First-principles data

a free-standing (110) film of 8 cation layers cut from monoclinic (P21/c) Hf0.5Zr0.5O2 (Hf and Zr in alternate planes, with 1 NH3 taken up on each face per 38 Å² cell) was studied in r2SCAN+rVV10 (remark: the same calculation in HSE06 missed its lab check; sensitive to the arrangement of H; the k-mesh can miss a band edge), where its ionisation energy (from the bulk band edge, face with the higher vacuum level) equals 4.94 eV and its ionisation energy (from the bulk band edge, face with the lower vacuum level) equals 4.77 eV.